Computed values

PET-OMAD-S (machine-learned potential) predicts that CaSn2Se3 [P-3m1] has a K_0 of 54 GPa.

PET-OMat-S (machine-learned potential) gives Bi2Ti3 [R-3m, no. 166] a K_0 of 76 GPa.